DFT results

SrTcO3 (space group C2/m) by DFT-HSE06 → calculated smallest direct gap 1.632 eV
RuTa₅(110) surface (space group No. 123), 11.3 Å thin film by DFT-PBEsol → work function 4.66 eV